Calculated properties

Formula	Case	Method	Remark	Fermi energy relative to the Si VBM at which charge states +1 and 0 are equally stable [eV]
interstitial Si near the interface of SiO2 on Si(001) (model 3)	5.4 Å deep in the Si from interface 1, bonds to 4 Si at charge +2 vs. 4 Si at charge -1	TASK	one site in one model; a metastable level in HSE06; the defect moves or rebonds away from this site; its depth differs with its charge; the same calculation in HSE06 missed its lab check	0.27